First-principles data

According to DFT-PBEsol, a neutral missing aluminum atom (v_{Al}) (4-fold site) in IrAl6Si2 (P31m) (27 atoms per supercell, pure elements as reference) has a formation energy E_f of 1.78 eV.